Calculated properties

formula  system  theory  remark  result
reaction RhCp(CO)2* + O* → RhCp(CO)* + CO2* on Rh(100)  -  optB88-vdW//rev-vdW-DF2  the same calculation in rev-vdW-DF2 missed its lab check; an adsorbate's ring lies on the surface, and has nearly left its metal; only an estimate, as no saddle converged  activation energy relative to the separately adsorbed reactants 1.24 eV
reaction Ti(N(CH3)2)4* + H* → Ti(N(CH3)2)3* + HN(CH3)2* on Si/Ti-terminated C54-TiSi2(131) (axes a < b < c)  -  r²SCAN+rVV10//rev-vdW-DF2  the same calculation in rev-vdW-DF2 missed its lab check; only an estimate, as no saddle converged  activation energy relative to the separately adsorbed reactants 0.93 eV
the reaction N2H4* + F* → NH2NH* + HF* on Ir(211) precovered with 12.8 F per nm²  1.09 nm² cell  optB88-vdW//rev-vdW-DF2  the same calculation in rev-vdW-DF2 missed its lab check on clean surfaces' barriers; the layer rearranges into a higher form than its reference, and a lower one may exist  activation energy relative to the separately adsorbed reactants 1.19 eV
MoCl5* + Al* → MoCl4* + AlCl* on Mo(110) predosed to 14.3 Al per nm²  1.12 nm² surface supercell  rev-vdW-DF2  this method missed its lab check on clean surfaces' barriers; it may split as it lands; a lower path, on which other bonds change too, may exist  activation energy relative to the separately adsorbed reactants 0.78 eV
the reaction SiH4* + Cl* → SiH3* + HCl* on Si-terminated HfSi(210) (axes b < c < a)  -  optB88-vdW//rev-vdW-DF2  the same calculation in rev-vdW-DF2 missed its lab check; the path's real top is probably higher; only an estimate, as no saddle converged; a reactant or product has no intact minimum  activation energy relative to the separately adsorbed reactants 2.04 eV
reaction SiH4* + Cl* → SiH3* + HCl* on Si-terminated PtSi(011) (axes b < a < c) precovered with 6.3 Cl per nm²  1.58 nm² surface supercell  rev-vdW-DF2  this method missed its lab check on clean surfaces' barriers; the layer rearranges into a higher form than its reference, and a lower one may exist; only an estimate, as no saddle converged  activation energy relative to the separately adsorbed reactants 0.70 eV
CH3CH2OH* + O* → CH3CH2O* + OH* on Ru(0001) predosed to 9.8 O per nm²  1.02 nm² surface supercell  RPBE//rev-vdW-DF2  a lower minimum lies just before the saddle  activation energy relative to the separately adsorbed reactants 0.48 eV
elementary step CCHCH2CHCCH2CH2CO* + O* → CCHCH2CHCCHCH2CO* + OH* on Pt(111)  -  optB88-vdW//rev-vdW-DF2  the same calculation in rev-vdW-DF2 missed its lab check  activation energy relative to the separately adsorbed reactants 1.49 eV
W(CH3)6* + H* → W(CH3)5* + CH4* step on Si-terminated WSi2(112) (tetragonal phase) at 7.2 nm⁻² H precoverage  1.24 nm² surface supercell  rev-vdW-DF2  this method missed its lab check on clean surfaces' barriers; the layer rearranges into a higher form than its reference, and a lower one may exist  activation energy relative to the separately adsorbed reactants 0.46 eV
conversion of adsorbed AlI3 and adsorbed NiCl2 into adsorbed AlClI3 and adsorbed NiCl on Al-terminated NiAl(100)  -  rev-vdW-DF2  this method missed its lab check; close to its periodic image, so may depend on the cell's size; further bonds break past the saddle  activation energy relative to the separately adsorbed reactants 0.48 eV
reaction H2* + I* → HI* + H* on Al-terminated D023-ZrAl3(110)  -  r²SCAN+rVV10//rev-vdW-DF2  the same calculation in rev-vdW-DF2 missed its lab check  activation energy relative to the separately adsorbed reactants 1.64 eV
the reaction MoI4* + Si* → MoI3* + SiI* on Mo/Si-terminated tetragonal MoSi2(110)  -  r²SCAN+rVV10//rev-vdW-DF2  the same calculation in rev-vdW-DF2 missed its lab check  activation energy relative to the separately adsorbed reactants 1.20 eV
conversion of adsorbed RuHCl(CO)3 and adsorbed hydrogen into adsorbed RuCl(CO)3 and adsorbed H2 on Al/Ru-terminated RuAl(110)  -  RPBE//rev-vdW-DF2  only an estimate, as no saddle converged  activation energy relative to the separately adsorbed reactants 1.05 eV
the reaction MoCl4* + SiH3* → MoCl3* + SiH3Cl* on Si-terminated Mo5Si3(110)  -  RPBE//rev-vdW-DF2  a bond is so stretched that an adsorbate may be little more than its pieces; the barrier may be far too high, as the path may not begin at the reactant's lowest pose; the path may not begin at the reactant's pose  activation energy relative to the separately adsorbed reactants 1.28 eV
reaction CoCl2* + H* → CoCl* + HCl* on Al/Co-terminated CoAl(110) precovered with 6.6 H per nm²  0.91 nm² surface supercell  rev-vdW-DF2  this method missed its lab check on clean surfaces' barriers; only an estimate, as no saddle converged  activation energy relative to the separately adsorbed reactants 1.30 eV; reverse activation barrier from the separately adsorbed products 0.15 eV; ΔE_TS relative to the clean surface (gas-phase reference for both) -0.39 eV
Al(N(CH3)2)3* + CuCl* → Al(N(CH3)2)3Cl* + Cu* on Al/Cu-terminated η2-CuAl(001), axes b < c < a  -  RPBE//rev-vdW-DF2  -  activation energy relative to the separately adsorbed reactants 1.22 eV
surface step NiCl2* + H* → NiCl* + HCl* on the Ni/Si-terminated (010) surface of NiSi, indexed with axes b < a < c  -  RPBE//rev-vdW-DF2  the surface itself rearranges  activation energy relative to the separately adsorbed reactants 1.11 eV
reaction ZrCl4* + SiI3* → ZrCl3* + SiClI3* on Si-terminated ZrSi2(021) (axes c < a < b)  -  rev-vdW-DF2  this method missed its lab check; close to its periodic image, so may depend on the cell's size; only an estimate, as no saddle converged; further bonds break past the saddle  activation energy relative to the separately adsorbed reactants 1.18 eV
NH3* + I* -> NH2* + HI* on Al/Cu-terminated θ CuAl2 (101)  -  RPBE//rev-vdW-DF2  only an estimate, as no saddle converged  activation energy relative to the separately adsorbed reactants 1.63 eV
the reaction Hf(MeCp)2N* + H* → Hf(MeCp)N* + MeCpH* on Hf/N-terminated HfN(100)  MeCpH: 1-methylcyclopentadiene  r²SCAN+rVV10//rev-vdW-DF2  the same calculation in rev-vdW-DF2 missed its lab check; an adsorbate's ring lies on the surface, and has nearly left its metal; the saddle is only one stage's, and another may be higher; the barrier may be far too high, as the path may not begin at the reactant's lowest pose; DFT didn't follow the whole path  activation energy relative to the separately adsorbed reactants 2.02 eV
TiCl4* + H* → TiCl3* + HCl* on Al3Ti(110) (Al termination, precovered with 17.1 H per nm²)  1.4 nm² surface supercell  r²SCAN+rVV10//rev-vdW-DF2  the same calculation in rev-vdW-DF2 missed its lab check on clean surfaces' barriers; an adsorbed state may be short-lived; the barrier may be far too high, as the path may not begin at the reactant's lowest pose; the surface itself rearranges; the layer rearranges into a higher form than its reference, and a lower one may exist; the search may have missed a lower arrangement of the layer  activation energy relative to the separately adsorbed reactants 2.57 eV
the reaction NiCp(NO)* + H* → Ni(NO)* + CpH* on Si-terminated NiSi2(111) precovered with 7.8 H per nm²  1.15 nm² cell  r²SCAN+rVV10//rev-vdW-DF2  the same calculation in rev-vdW-DF2 missed its lab check on clean surfaces' barriers; the layer rearranges into a higher form than its reference, and a lower one may exist; the surface itself rearranges; DFT didn't follow the whole path  activation energy relative to the separately adsorbed reactants 1.13 eV
the reaction Ta(NH2)I3* + H* → Ta(NH2)I2* + HI* on N-terminated ε-TaN(10-11)  -  r²SCAN+rVV10//rev-vdW-DF2  the same calculation in rev-vdW-DF2 missed its lab check; the path's real top is probably higher; only an estimate, as no saddle converged  activation energy relative to the separately adsorbed reactants 2.23 eV
SiH4* + Cl* → SiH3* + HCl* on TaSi2(10-12) (Si termination, precovered with 9.2 Cl per nm²)  1.53 nm² surface supercell  rev-vdW-DF2  this method missed its lab check on clean surfaces' barriers; the surface itself rearranges; an adsorbed state may be short-lived; the layer rearranges into a higher form than its reference, and a lower one may exist; the layer has a lower arrangement that the search missed; the barrier may be too high, as the path starts above the reactants' lowest state; may include a further rebuilding of the surface; the layer is metastable; only an estimate, as no saddle converged  activation energy relative to the separately adsorbed reactants 3.61 eV
reaction Co(acac)* + H* → Co* + Hacac* on Co/Si-terminated CoSi2(110)  Hacac: acetylacetone (enol), acac: acetylacetonate  r²SCAN+rVV10//rev-vdW-DF2  the same calculation in rev-vdW-DF2 missed its lab check; the saddle is only one stage's, and another may be higher; DFT didn't follow the whole path  activation energy relative to the separately adsorbed reactants 1.58 eV
reaction Si3H8* + F* → SiH3SiH2SiH2* + HF* on Ru/Si-terminated CsCl-type RuSi(110) precovered with 12.3 F per nm²  0.97 nm² surface supercell  r²SCAN+rVV10//rev-vdW-DF2  the same calculation in rev-vdW-DF2 missed its lab check on clean surfaces' barriers; the surface itself rearranges; the layer rearranges into a lower form than its reference; an adsorbed state may be short-lived; it may split as it lands; the layer has a lower arrangement that the search missed; the barrier may be too high, as the path starts above the reactants' lowest state; may include a further rebuilding of the surface  activation energy relative to the separately adsorbed reactants 1.00 eV
the reaction IrF2* + H* → IrF* + HF* on Si-terminated IrSi(011) (axes b < a < c) precovered with 10.2 F per nm²  1.57 nm² cell  optB88-vdW//rev-vdW-DF2  the same calculation in rev-vdW-DF2 missed its lab check on clean surfaces' barriers; the surface itself rearranges; the layer rearranges into a lower form than its reference; an adsorbed state may be short-lived; the layer has a lower arrangement that the search missed; the search may have missed a lower arrangement of the layer; may include a further rebuilding of the surface  activation energy relative to the separately adsorbed reactants 0.77 eV
Ni(tmeda)(C2H5)Cl* + H* → Ni(tmeda)Cl* + C2H6* over Ni(111)  tmeda: tetramethylethylenediamine  rev-vdW-DF2  this method missed its lab check; the barrier may be far too high, as the path may not begin at the reactant's lowest pose; only an estimate, as no saddle converged; further bonds break past the saddle  activation energy relative to the separately adsorbed reactants 0.50 eV
the reaction Ni(tmeda)Cl2* + AlCl2* → Ni(tmeda)Cl* + AlCl3* on Al-terminated Ni2Al3(10-11)  tmeda: tetramethylethylenediamine  r²SCAN+rVV10//rev-vdW-DF2  the same calculation in rev-vdW-DF2 missed its lab check  activation energy relative to the separately adsorbed reactants 0.28 eV
the reaction Mo(N(CH3)2)4(NH)* + H* → Mo(N(CH3)2)3(NH)* + HN(CH3)2* on Mo/N-terminated β-Mo2N(001)  -  RPBE//rev-vdW-DF2  -  activation energy relative to the separately adsorbed reactants 1.13 eV